DFT results

[harmonic transition-state theory on RPBE//rev-vdW-DF2] splitting of surface-bound SiN into adsorbed nitrogen and silicon atoms on Ir(111): log10(k_f/s⁻¹) at 200 °C = 10.1, log10(k_f/s⁻¹) at 300 °C = 10.5, log10(k_f/s⁻¹) at 400 °C = 10.8, log10 of the reverse rate constant in s⁻¹ at 300 °C, per site at unit coverages = 5.8